Simulation summary

RPBE predicts that W Σ7 (321)[$\bar{1}$11] symmetric tilt GB (bcc) containing Si (solute concentration at the boundary of 1 atom/0.94 nm²) (remark: the same calculation in r2SCAN missed its lab check) has an energy change on moving the solute from a substitutional site in bulk W to the most stable segregation site of -1.19 eV.

r²SCAN predicts that tantalum at the coincidence-lattice interface between the (001) faces of W and TiN (most open W site, solute density 1/0.80 nm⁻², coincidence cell 8:9, twist 45°, ε(TiN) = -0.2%, -0.2%) (remark: not checked against measurements; an idealized interface, with no sites tried inside the TiN) has an impurity segregation energy with respect to the substitutional position in bulk W (negative = attractive) of 0.10 eV.